r²SCAN predicts that RbNbTeO6 in Imma has an electron effective mass of 0.99 m₀. r2SCAN+rVV10 predicts that BaGdCuTe2Se in Cmcm has a hole effective mass along a of 0.30 m₀, an effective mass of holes in the b direction of 0.69 m₀ and a c-axis hole effective mass of 1.9 m₀. r²SCAN gives CaRuSn2 in Cmcm a worst-axis ρ_0λ of 31.6 ×10⁻¹⁶ Ω m². r²SCAN predicts that YPd14In in P4/mmm has an average volume of yttrium atoms by Bader partitioning of 12.6 Å3, an average volume of palladium atoms by Bader partitioning of 16.0 Å3 and an average volume of indium atoms by Bader partitioning of 14.5 Å3. r²SCAN predicts that Cs3Rb2OsO6 in C2/m has a nearest-neighbour Os–O distance of 1.90 Å, a nearest-neighbour Cs–O distance of 2.84 Å and a nearest-neighbour Rb–O distance of 2.85 Å. r²SCAN predicts that Hf2ZrMn in P4/mmm has a reflectance at a wavelength of 450 nm of 52 %, a reflectance at a wavelength of 550 nm of 51 %, a reflectance at a wavelength of 633 nm of 58 % and a reflectance at a wavelength of 650 nm of 60 %. r2SCAN+rVV10 predicts that AgBiPdSe3 in P212121 has a hole effective mass along a of 1.0 m₀, a c-axis hole effective mass of 1.0 m₀ and an effective mass of holes in the b direction of 2.0 m₀. r2SCAN+rVV10 predicts that C10H8O8Zn in C2/c has an elastic stiffness constant C11 of 32.7 GPa, an elastic stiffness constant C12 of 13.5 GPa, an elastic stiffness constant C13 of 12.8 GPa, an elastic stiffness constant C22 of 46.4 GPa, an elastic stiffness constant C23 of 22.1 GPa and an elastic stiffness constant C33 of 34.9 GPa. r2SCAN+rVV10 predicts that Cs2PbGeCl6 in Fm-3m has a centroid of the occupied Ge 4s PDOS (E_VBM = 0) of -6.78 eV, a 4p orbital population per Ge atom (occupied states) of 1.5, a 3p orbital population per Cl atom (occupied states) of 5.5 and a centroid of the occupied Cl 3p PDOS (E_VBM = 0) of -3.61 eV. r²SCAN gives KNi2In9 in P6/mmm a ΔH_f of -0.20 eV per atom. r²SCAN predicts that NiPdSb in P4/nmm has a Fermi-level density of states of 0.67 per eV per atom. r2SCAN+rVV10 predicts that HgSn3SbAs in P2_1/m has an unscreened Drude plasma energy of 6.24 eV, an unscreened plasma energy (minimum over polarisation directions) of 5.08 eV, an energy of the lowest plasmon mode of 13.95 eV, a −ε′/ε″ (633 nm) of 1.2, a solar energy absorption of an opaque layer of 17 % and a T_lum (film thickness 10 nm) of 14 %.